First-principles data

[r2SCAN meta-GGA] Ag6ZnAl5 (C2/m): absorption cross section per unit volume of a small sphere in water from 400 to 700 nm = 9.0 μm²/μm³, absorption cross section per unit volume of a small sphere in water from 700 to 1350 nm = 3.6 μm²/μm³
[r2SCAN meta-GGA] tetragonal Ca2 Ni1 Pt3 Sb4 (P-4m2, No. 115): absorption cross section per unit volume of a small sphere in water from 400 to 700 nm = 23 μm²/μm³, absorption cross section per unit volume of a small sphere in water from 700 to 1350 nm = 7.3 μm²/μm³